Compound; Symmetry; System; Functional; Result; experiment
CuPt-ordered InGaP2; R3m; +1% uniaxial strain along [0001]; HSE06@PBE; calculated minimum direct band gap 1.417 eV; unstrained Ga0.5In0.5P (CuPt-ordered, R3m): band gap = 1.85 eV (298 K, ordered alloy, smallest gap observed)
Zn₄MgS₅; R3m, No. 160; +3% (0001) biaxial strain; PBE; "min. optical phonon freq. at Γ (imag. as negative) 45.12 cm-1; orientationally averaged electronic relative permittivity ε_r,∞ 5.563; isotropically averaged refractive index n(λ → ∞) 2.359"; -